| Compound | Symmetry | System | Method | Remark | Result |
|---|---|---|---|---|---|
| theta-aluminum oxide | - | interstitial Pd, in the lowest-energy configuration along its migration path | DFT-r2SCAN | not checked against measurements | relaxation volume (charge 0) 17.7 Å³ |
| molybdenum | No. 229 | substitutional Al-S pair (both on Mo sites), 108 atoms in the defect-free supercell | DFT-r2SCAN | - | Al-S distance (in the most stable configuration found) 5.11 Å |
| HfO2 | Pca21 | Mg on Hf's site next to Ta on Hf's site, charge 0, spin 1/2, about C1 symmetry, nucleus: O with 1 Mg at 2.10 Å and 2 Hf at 2.24 Å, with the most spin | DFT-HSE06 | this charge is never the stable one; the electron may be partly the host's own | isotropic ¹⁷O hyperfine coupling a -47.9 MHz; axial ¹⁷O hyperfine coupling b (A∥ = a + 2b) -126 MHz; quadrupole coupling eQVzz/h of ¹⁷O -14.4 MHz; field-gradient asymmetry η 0.07; net spin on the atom (in its Voronoi cell) 0.850 electrons; net s spin on the atom (in its PAW sphere) 0.012 electrons |
| GaN(10-10) with each surface Ga terminated by one F and each surface N by one H | - | etch step *GaF + *NH + HF(g) + HF(g) → *GaF-F + *NH-H + HF(g) (HF splitting its H-F bond over GaF and NH, with a second HF as the proton's relay), 0.99 nm² surface cell | r²SCAN+rVV10 | the saddle covers only a later part of the step | zero-point correction to the activation barrier (from the adsorbed state) -0.16 eV; zero-point correction to the transition-state energy (relative to the separated reactants) 0.00 eV |
| Si–O bond scission by water in the low-k SiOCH cluster model Si(CH3)(OH)2–OH under aqueous conditions | - | 3 additional explicit water molecules, pure water, associative mechanism | PBE0-D3(BJ)/SMD//B3LYP-D4 | this method missed its lab check; in ωB97M-V/SMD it lies below a neighboring minimum, so is no barrier from that side | Gibbs energy of the first transition state relative to the separated reactants (Si-O forms and 2 H transfers, 25 °C) 104.3 kJ/mol; Gibbs energy of the second transition state relative to the separated reactants (Si-O breaks and 2 H transfers, 25 °C) 104.1 kJ/mol |
| initially bare W(110), then modified (added F: 28.3 per nm²) | - | recoil ejection of F from the surface, kick along the outward normal to the F atom, which has 1 F-W bond to the surface and is outermost, 0.85 nm² cell at 0 K, one trajectory after a recoil of 6.796 eV | r²SCAN molecular dynamics | - | rise of the F (at 6.84 fs) 0.53 Å; rise of the F (at 15.42 fs) 1.06 Å; rise of the F (at 26.8 fs) 1.59 Å; rise of the F (at 38.49 fs) 2.03 Å; rise of the F (at 54.56 fs) 2.56 Å |
| bare Si(100), with buckled dimers (p(2×2)) | - | - | r²SCAN+rVV10 | a thin slab's edges, which may be those of its other face | valence band maximum relative to the vacuum level -5.36 eV |
| a-In-Ga-O (cation ratio In:Ga = 1:1) | - | O atom (of a hydroxyl; neighbours In at 2.18 Å (which has 5 O), In at 2.18 Å (6 O), In at 2.39 Å (6 O); H at 0.976 Å; 0.98 Å from the defect) at interstitial H (charge +1; as a hydroxyl; nearest metals In at 2.5 Å, In at 2.6 Å, In at 2.7 Å, Ga at 2.8 Å and Ga at 2.8 Å) | LAK ΔSCF on r²SCAN geometries | a learned potential made the glass; includes a lasting rearrangement of the glass; without the cell's charged background, about 0.2 eV higher per unit of positive charge | core-level O 1s binding-energy shift (relative to its element's mean in the defect-free film) 1.81 eV |
| cleavage of hydrogen from surface-bound C2H5, with C2H4 and H both staying adsorbed, on NiAl(100) terminated by aluminum | - | - | rev-vdW-DF2 | this method missed its lab check | activation barrier from the adsorbed reactant 1.01 eV |
| reactant complex of the gas-phase ligand exchange AlH(C2H5)2 + AlH3 → AlH2(C2H5) + AlH2(C2H5) | - | singlet spin state | ωB97X-D3(BJ) | - | entropy at 298 K and 1 bar relative to the separated reactants -164.3 J/(mol K); Al-Al distance (additional bond between the two reactants) 2.60 Å; Al-Al Mayer bond order (additional bond between the two reactants) 0.35; H-Al distance (additional bond between the two reactants) 1.72 Å; H-Al Mayer bond order (additional bond between the two reactants) 0.50; total Hirshfeld charge on the first reactant's atoms 0.05 e |
| glassy Ga2O3 | - | Ga atom (bonded to 4 O at 1.81 to 1.87 Å), no defects, quench #8 | DFT-r2SCAN | such values missed their lab check; a learned potential made the glass | quadrupole coupling C_Q of ⁷¹Ga 15.7 MHz; field-gradient asymmetry η 0.37 |
| Si dangling bond with two Si back bonds and one O back bond near the Si(001)/Al2O3 interface after Cl addition | - | in the silicon, 0.6 Å away from interface 1 with Al2O3, top (001) face | DFT-HSE06 | one site in one model; shallow levels aren't counted; a lower structure may be missing | stable charge across the gap of Si 0.00 e |